Computed values

Zr₂ScCN₂ in P3m1, no. 156, neutral Zr vacancy defect (next to 3 C and 3 N), 24-atom supercell, elemental reference states | DFT (LDA) (remark: doubtful: it includes the strain energy of another functional's geometry) | formation energy: 7.79 eV
marcasite-type ruthenium diantimonide, neutral Ru self-interstitial, Sb-rich environment, 24 atoms per supercell | DFT-PBE | formation energy: 2.74 eV